Computed values

| Compound | Symmetry | System | Functional | Remark | Result |
|---|---|---|---|---|---|
| Co4MgSc(1 1 1) surface | F-43m, no. 216 | Co termination above Sc | r2SCAN | - | E_vac − EF 3.48 eV |
| Ca5O6Sr | C2/m, no. 12 | self-trapped hole polaron | r2SCAN | - | EST 0.29 eV |
| WOF4 (tungsten oxytetrafluoride) | I4, no. 79 | Ta replacing W | HSE06 | - | (0/−) charge transition level above the VBM 2.62 eV; (0/−) charge transition level below the CBM 3.66 eV |
| Fe0.75Zn0.25Ta2O6 | P4_2/mnm, no. 136 | random solid solution | r2SCAN+U | - | mean atomic volume 11.6 A^3/atom |
| AgInSe3Zn(0 1 0) surface | Cm, no. 8 | AgInSe3Zn termination above AgInSe3Zn, from the bulk band edges | r2SCAN+rVV10 | - | ionization potential (IP) 5.28 eV |
| Ba2BiInS5 | Cmc21 | Pb on Bi's site | HSE06 | - | (+/0) charge transition level above the VBM 0.55 eV; (+/0) charge transition level below the CBM 1.73 eV; (0/−) charge transition level above the VBM 0.55 eV; (0/−) charge transition level below the CBM 1.72 eV |
| B2NbNi(1 0 1) surface | Pnma, no. 62 | 2 Ni termination above 2 B | r2SCAN | - | perpendicular relaxation of the outermost nickel atoms away from the slab's central plane -0.07 Å |
| InNi4Y | F-43m, no. 216 | - | r2SCAN | - | formation energy -0.36 eV/atom |
| hexagonal GST(01-11) surface | P-3m1, no. 164 | a half layer of Te termination above Te and Sb | r2SCAN+rVV10 | - | azimuthally averaged tensile surface stress 0.6 N/m |
| wurtzite-stannite Cu2GeHgS4 | - | antisite Hg on the Cu sublattice | r2SCAN with HSE06 band edges | further charges may be stable | (+/0) charge transition level above the VBM 1.18 eV; (+/0) charge transition level below the CBM 0.01 eV |
| Na3O3Sb | I-43m, no. 217 | O monovacancy, in the growth that favours it most | r2SCAN with HSE06 band edges | further charges may be stable | E_form at the VBM (q = +2) -1.07 eV; E_form at the VBM (q = +1) -0.56 eV; E_form at the VBM (q = 0) 1.28 eV |
| Cd2O17P6 | P2_1/c, no. 14 | O monovacancy, site 2a at 0 0 0, in the growth that favours it most | r2SCAN with HSE06 band edges | further charges may be stable; By its imaginary polar vibration the perfect crystal would distort at 0 K, and these numbers are for the undistorted form | defect formation energy at mid-gap 0.91 eV |